DD-PBE0 on HSE06 geometries gives Ge on Al's site next to Mg on Al's site in α-Al2O3 (R-3c) (charge +1, spin 1/2, about C1 symmetry, nucleus: Mg with 6 O at 1.93 to 2.11 Å, part of the defect, 2.01 Å from the atom with the most spin) (remark: HSE06, which gave the structure, may spread the hole too far; the isotropic part lacks core polarization) an A_iso(²⁵Mg) of 1.87 MHz and an anisotropic ²⁵Mg hyperfine coupling constant b (A∥ = a + 2b) of -0.55 MHz.